DFT results

Calculations on tetragonal KAlF₄ in P4/mbm, no. 127 with DFT-r2SCAN yield an energy offset between the first and second valence bands of 0.00 eV.
With DFT-r2SCAN, we obtain for CaAl3 in Pmmn an unscreened Drude ħω_p of 4.89 eV, a lowest bare plasma energy over all polarisations of 2.71 eV, a first (lowest) plasmon energy of 13.29 eV, a plasmonic quality factor −ε1/ε2 at 633 nm of 0.24, a solar absorptivity of the opaque material of 33 % and a light transmittance τv of a 10 nm layer of 15 %.
With DFT-r2SCAN, we obtain for YRu2Sb2 in I4/mmm an ε2^inter(0.5 eV) of 29, an ε2^inter(0.75 eV) of 27, an ε2^inter(1 eV) of 20, an ε2^inter(1.25 eV) of 14, an ε2^inter(1.5 eV) of 16 and an ε2^inter(2 eV) of 17.
With r2SCAN+rVV10, we obtain for orthorhombic Au₂BiSb in Pmmn, no. 59 a ΔEf of 0.00 eV per atom.
Calculations on Zr2VAl3 in R-3m with DFT-r2SCAN yield a slope of ln(magnetic moment) vs. ln(volume) of 1.09 and a hydrostatic bulk modulus of 119 GPa.
With DFT-r2SCAN, we obtain for BaSr2Au2 in P4/mbm a bare plasma frequency ωpl of 2.08 eV, a √⟨v_F²⟩ of 3.14 ×10⁵ m/s, an electrical resistivity times electron MFP of 39.2 ×10⁻¹⁶ Ω m², a minimum unscreened plasma frequency of 2.05 eV, a ħω_p (max) of 2.09 eV and a product of resistivity and electron mean free path along the most favourable axis of 39.0 ×10⁻¹⁶ Ω m².
With DFT-HSE06, we obtain for orthorhombic CsCaAlF₆ in Imma, no. 74 a calculated energy band gap of 9.14 eV.
With DFT-HSE06, we obtain for monoclinic Rb₂CoPt₂Se₄ in C2/m, no. 12 a calculated min. direct gap of 1.86 eV and a bandgap calculated with spin–orbit coupling (SOC) of 1.57 eV.